Bi2MnTe4 (space group R-3m), (0001) surface by r2SCAN+rVV10 => ionization energy 5.0 eV
Cs2UO4 (space group No. 139), (001) facet by r2SCAN meta-GGA => ionization energy 3.3 eV
ZnInAlSe4 (space group I-4), (100) surface by r2SCAN+rVV10 => ionization energy 6.1 eV
cubic Zn3N2, (111) facet by r2SCAN meta-GGA => ionization energy 4.1 eV
BiNiO(AsO4) (space group No. 14), (101) facet by r2SCAN+U => ionization energy 7.2 eV
PbAs2O4 (space group No. 14), (011) facet by r2SCAN meta-GGA => ionization energy 5.8 eV
SrGe2P2 (space group P42mc), (100) surface by r2SCAN+rVV10 => ionization energy 2.6 eV
CrCl2F (space group No. 71), (001) facet by r2SCAN+U+rVV10 => ionization energy 7.6 eV